First-principles data

Ba6Pd2Zn [P-31m]; PBEsol; bulk modulus B_0: 17 GPa
HfPt7 [I4/mmm]; PET-OMat-S (machine-learned potential); bulk modulus B_0: 229 GPa
Ti3Ni4Ge2SnSi [Imm2]; SevenNet-l3i5 (machine-learned potential); bulk modulus B_0: 157 GPa
intermetallic Ti8In [No. 139]; PBEsol; bulk modulus B_0: 115 GPa